First-principles data

According to HSE06, the (100) ordered In0.2Al0.8Sb surface in I-4m2, #119 (6.6 Å film) has a theoretical band gap of 0.48 eV. According to HISS, the (100) K2CdSnS4 surface in C2, #5 (7.1 Å film) has a theoretical band gap of 3.39 eV. In experiments on bulk K2CdSnS4 (monoclinic), the band gap is 2.2 eV. According to HISS, the (110) MoIr2Al surface in P4/mmm, #123 (6.0 Å film) has a theoretical band gap of 0.00 eV. According to rVV10, a 2D form of Nb3TeI7 in P3m1, #156 (3 layers) (remark: doubtful: the gap is so narrow that the bands may be crossed or inverted) has a theoretical band gap of 0.03 eV. At the HISS level, a film, in (100) orientation, of W2RuNi (about 8 Å thick ({110} on the underlying tetragonal axes), with Co for the outermost Ni) shows a theoretical band gap of 0.00 eV. According to optPBE-vdW, the (0001) neptunium triiodide surface in P63/m, #176 (9.1 Å film) (remark: not the ground state; doubtful) has a theoretical band gap of 0.00 eV. According to HSE06, the (100) surface of ZrCoSi in Pnma (16.0 Å film) has a theoretical band gap of 0.00 eV. According to HSEsol, the (001) Pb2CdS3 surface in Immm, #71 (6.1 Å film) has a theoretical band gap of 0.39 eV. At the PBEsol level, the (100) Au3Ag5 surface in I-4m2, #119 (4.1 Å film) shows a theoretical band gap of 0.00 eV. According to HSE06, NbVSb4 in Cm, #8 has a theoretical band gap of 0.00 eV. At the HSE06 level, Cs4K3RbCd8Sb4As4 in P1 shows a theoretical band gap of 0.58 eV. According to HSE06, the (100) RuCo2Ni3Al6 surface in P2/m, #10 (18.1 Å film) has a theoretical band gap of 0.00 eV. At the SOGGA level, La2LuScO6 in P3m1, #156 shows a theoretical band gap of 3.51 eV. According to HSE06, lithium niobate-type zinc metagermanate has a theoretical band gap of 3.69 eV. According to HSE06, the (110) Mg2ScPd surface in F-43m, #216 (4.7 Å film) has a theoretical band gap of 0.00 eV. At the HSE06 level, SrCaPd6Ga in Cm, #8 shows a theoretical band gap of 0.00 eV. According to BLYP, LaTiMnB2 in F222, #22 has a theoretical band gap of 0.00 eV. According to HSE12s+SOC, the (10-10) Rb2LiRhBr6 surface in P-3m1, #164 (12.6 Å film) has a theoretical band gap of 3.29 eV. At the r2SCAN+SOC level, Ta5W4Cu in P4/mmm, #123 shows a theoretical band gap of 0.00 eV. At the HISS+SOC level, the (10-10) NiAs-type magnesium selenide surface (10.0 Å film) shows a theoretical band gap of 3.39 eV. Experimentally, bulk MgSe (zinc blende, F-43m) has a band gap of 4.05 eV (300 K). At the HSE06+D3(BJ) level, PdNb2Te6 in C2/m, #12 shows a theoretical band gap of 0.00 eV. According to r2SCAN, a (100) film of HgZnS2 (about 10 Å thick (on the ordered crystal's own axes), with Se for the outermost S) has a theoretical band gap of 1.56 eV. At the HSE06 level, the (11-20) ordered K2.5Li0.5Sb surface in R-3m, #166 (11.9 Å film) shows a theoretical band gap of 0.76 eV. According to r2SCAN+D3(BJ), ordered Ba1.5Ca0.5LaN2 in Pm, #6 has a theoretical band gap of 0.00 eV.